Zr2AgAl [P4/mmm], Tl substituting for Al, 1 in 8 by DFT (r2SCAN) => ΔE_sub 1.03 eV
Ag7Al [P4/mmm], neutral Ag vacancy (site 3 of 4), 32-atom cell, Ag-rich by r2SCAN+rVV10 (remark: doubtful: it includes the strain energy of another functional's geometry) => E_f 1.03 eV
Zr7C2N5 [P-1], neutral Zr vacancy (next to 3 C and 3 N), 28-atom cell, from the pure elements by hybrid DFT (HSE06) (remark: doubtful: it includes the strain energy of another functional's geometry) => E_f 5.31 eV
ZrTiFe2 [P4/mmm, #123] by hybrid DFT (HSE06) => computed bandgap energy 0.00 eV
Ga4Al2As3P3 [C2] by DFT (r2SCAN) => static relative permittivity 11.5
SrPdAg4 [P-6m2, #187] by r2SCAN+D3(BJ)-ATM => DOS near EF (about ±0.4 eV) 0.285 states/eV per atom
RuCo2Ni2Al5 [Cm, #8], zinc atom occupying a cobalt lattice site (14-fold site), 1 in 6 by DFT (r2SCAN) => DOS near EF (about ±0.4 eV) 0.277 states/eV per atom, spin polarisation near the Fermi level 2.70 %, M_tot per cell 5.206 Bohr magnetons, largest single-site spin moment (m_max) 1.086 Bohr magnetons
bismuth phosphate (BiPO4) [Cmcm, #63], (100) surface, 7.0 Å film by PBEsol+D3(BJ) (remark: doubtful: it includes the strain energy of another functional's geometry) => surface energy per unit area 0.67 J m⁻²
HfPtAl [P-62c, #190], zirconium atom occupying a hafnium lattice site, 1 in 12 by hybrid DFT (HSE06) => ΔE_sub -0.08 eV
LaPtNiAl [R3m] by DFT-PBEsol => DOS near EF (about ±0.4 eV) 0.571 states/eV per atom
AlSb [P42/mnm] by hybrid DFT (HSE06) => computed bandgap energy 1.33 eV; vs experiment: AlSb (F-43m): band gap 1.6 eV (300 K)
MnZnFe4O8 [F-43m, #216], neutral iron vacancy, 28-atom cell by DFT-PBEsol => average outward displacement of the defect's nearest neighbors 0.170 angstrom, maximum atomic displacement in the host lattice 0.282 angstrom
CoNi7 [Fm-3m] by DFT (r2SCAN) => DOS near EF (about ±0.4 eV) 1.040 states/eV per atom, spin polarisation near the Fermi level -73.47 %, largest single-site spin moment (m_max) 1.905 Bohr magnetons
ZrV3Co2 [Fmm2, #42] by DFT (r2SCAN) => ρ_calc 7.255 g/cm³, nearest-neighbor distance averaged over all atoms 2.442 angstrom, a 4.967 angstrom, unit-cell parameter b 8.354 angstrom, lattice constant c 7.985 angstrom, mean V–neighbor distance (15 nearest neighbors) 2.873 angstrom
Hf5In3, (110) film, about 11 Å thick ({100} on the underlying cubic axes), with Sn for the outermost In by v2-sregTM => WF 4.03 eV
BaCuGe3 [I4mm], La substituting for Ba, 1 in 5 by DFT (r2SCAN) (remark: doubtful) => ΔE_sub -0.41 eV